{"formula": "BaRhAgAs2 (1 0 0) surface", "sg": "I-4m2", "case": "film thickness 6.7 Å", "xc": "PBE", "mean distance to the closest neighbouring atom [Å]": 2.660, "film thickness (nucleus to nucleus) [Å]": 5.161, "shortest interatomic contact [Å]": 2.425}
{"formula": "B33 ZrNi (0 1 0) surface", "sg": "Cmcm", "case": "film thickness 20.0 Å", "xc": "PBE", "mean distance to the closest neighbouring atom [Å]": 2.647, "film thickness (nucleus to nucleus) [Å]": 17.64, "shortest interatomic contact [Å]": 2.600}
{"formula": "Ta3WS8", "case": "sheet", "xc": "PBE", "mean distance to the closest neighbouring atom [Å]": 2.453, "thickness excluding van der Waals radii [Å]": 3.168, "a-axis lattice constant [Å]": 6.618, "average distance from Ta to its 6 nearest neighbors [Å]": 2.475, "average distance from W to its 6 nearest neighbors [Å]": 2.442}
{"formula": "Hf2SSe2Te", "sg": "Pm", "case": "sheet, 1 layer", "xc": "PBE+D3(BJ)", "mean distance to the closest neighbouring atom [Å]": 2.635, "thickness excluding van der Waals radii [Å]": 3.485, "a-axis lattice constant [Å]": 3.734, "unit-cell parameter b [Å]": 6.467}
{"formula": "ordered Mg0.5Zn0.5Te (11-20) surface", "sg": "P3m1", "case": "film thickness 6.6 Å", "xc": "r2SCAN", "mean distance to the closest neighbouring atom [Å]": 2.641, "film thickness (nucleus to nucleus) [Å]": 4.882, "shortest interatomic contact [Å]": 2.571}
{"formula": "scandium sesquioxide (Sc2O3)", "sg": "P-3m1", "case": "(0001) slab, film thickness 11.1 Å", "xc": "r2SCAN", "mean distance to the closest neighbouring atom [Å]": 2.116, "film thickness (nucleus to nucleus) [Å]": 9.717, "shortest interatomic contact [Å]": 2.035}
{"formula": "ferroelectric lithium metatantalate (11-20) surface", "sg": "R3c", "case": "film thickness 7.7 Å", "xc": "PBEsol", "mean distance to the closest neighbouring atom [Å]": 1.905, "film thickness (nucleus to nucleus) [Å]": 7.609, "shortest interatomic contact [Å]": 1.794}
{"formula": "rock-salt TiN", "sg": "Fm-3m", "case": "(001) surface, 10.5 Å film", "xc": "PBEsol", "mean distance to the closest neighbouring atom [Å]": 2.059, "film thickness (nucleus to nucleus) [Å]": 8.531, "shortest interatomic contact [Å]": 1.991}
{"formula": "Zr3CN", "sg": "R-3", "case": "(0001) surface, 5.3 Å film", "xc": "PBEsol", "mean distance to the closest neighbouring atom [Å]": 2.114, "film thickness (nucleus to nucleus) [Å]": 3.771, "shortest interatomic contact [Å]": 2.083}
{"formula": "ZrTa2C3 (0 1 0) surface", "sg": "Immm", "case": "film thickness 9.1 Å", "xc": "PBE", "mean distance to the closest neighbouring atom [Å]": 2.180, "film thickness (nucleus to nucleus) [Å]": 6.873, "shortest interatomic contact [Å]": 2.073}
{"formula": "WMo2Si6 (0 0 1) surface", "sg": "C222", "case": "film thickness 6.6 Å", "xc": "r2SCAN", "mean distance to the closest neighbouring atom [Å]": 2.516, "film thickness (nucleus to nucleus) [Å]": 4.453, "shortest interatomic contact [Å]": 2.440}
{"formula": "Tl2PbSnTe4 (1 0 0) surface", "sg": "C2/m", "case": "film thickness 22.2 Å", "xc": "PBEsol", "mean distance to the closest neighbouring atom [Å]": 3.080, "film thickness (nucleus to nucleus) [Å]": 21.44, "shortest interatomic contact [Å]": 3.019}
{"formula": "NiAs-type PtSb (11-20) surface", "sg": "P63/mmc", "case": "film thickness 4.2 Å", "xc": "PBE", "mean distance to the closest neighbouring atom [Å]": 2.661, "film thickness (nucleus to nucleus) [Å]": 2.695, "shortest interatomic contact [Å]": 2.661}
{"formula": "TaTiRu2 (1 1 0) surface", "sg": "P4/mmm", "case": "film thickness 4.4 Å", "xc": "PBE", "mean distance to the closest neighbouring atom [Å]": 2.578, "film thickness (nucleus to nucleus) [Å]": 2.175, "shortest interatomic contact [Å]": 2.575}
{"formula": "ordered Sn0.5Ge0.5Se2", "sg": "P2/m", "case": "nanosheet, 4-layer-thick film", "xc": "PBE+D3(BJ)", "mean distance to the closest neighbouring atom [Å]": 2.616, "thickness excluding van der Waals radii [Å]": 20.95, "mean spacing of neighbouring layers [Å]": 5.937}
{"formula": "ordered Cd0.5Zn0.5O (11-20) surface", "sg": "R3m", "case": "film thickness 8.4 Å", "xc": "PBEsol", "mean distance to the closest neighbouring atom [Å]": 1.968, "film thickness (nucleus to nucleus) [Å]": 7.121, "shortest interatomic contact [Å]": 1.853}
{"formula": "In2PAs", "sg": "R3m", "case": "(11-20) surface, 4.2 Å film", "xc": "r2SCAN", "mean distance to the closest neighbouring atom [Å]": 2.529, "film thickness (nucleus to nucleus) [Å]": 2.800, "shortest interatomic contact [Å]": 2.485}
{"formula": "trigonal tellurium (0001) surface", "case": "film thickness 11.9 Å", "xc": "PBE", "mean distance to the closest neighbouring atom [Å]": 3.112, "film thickness (nucleus to nucleus) [Å]": 9.345, "shortest interatomic contact [Å]": 3.111}
{"formula": "Ti3O5", "sg": "Cmcm", "case": "(001) surface, 4.9 Å film", "xc": "LDA", "mean distance to the closest neighbouring atom [Å]": 1.839, "film thickness (nucleus to nucleus) [Å]": 3.076, "shortest interatomic contact [Å]": 1.774}
{"formula": "CoNiSi2 (1 0 0) surface", "sg": "Pmn21", "case": "film thickness 4.7 Å", "xc": "PBE", "mean distance to the closest neighbouring atom [Å]": 2.244, "film thickness (nucleus to nucleus) [Å]": 3.059, "shortest interatomic contact [Å]": 2.226}
{"formula": "Ga3PAs2 (0 1 0) surface", "sg": "Imm2", "case": "film thickness 11.8 Å", "xc": "PBEsol", "mean distance to the closest neighbouring atom [Å]": 2.381, "film thickness (nucleus to nucleus) [Å]": 10.36, "shortest interatomic contact [Å]": 2.328}
{"formula": "GeGaSbTe4", "sg": "R3m", "case": "sheet, 1 layer", "xc": "rev-vdW-DF2", "mean distance to the closest neighbouring atom [Å]": 2.882, "thickness excluding van der Waals radii [Å]": 10.78, "a-axis lattice constant [Å]": 4.139}
{"formula": "ordered WS1.5Se0.5", "sg": "Pm", "case": "nanosheet, 2-layer-thick film", "xc": "PBE+D3(BJ)", "mean distance to the closest neighbouring atom [Å]": 2.429, "thickness excluding van der Waals radii [Å]": 9.473, "mean spacing of neighbouring layers [Å]": 6.164}
{"formula": "PtPdGeSi (1 0 0) surface", "sg": "Pmn21", "case": "film thickness 8.9 Å", "xc": "PBEsol", "mean distance to the closest neighbouring atom [Å]": 2.414, "film thickness (nucleus to nucleus) [Å]": 7.271, "shortest interatomic contact [Å]": 2.337}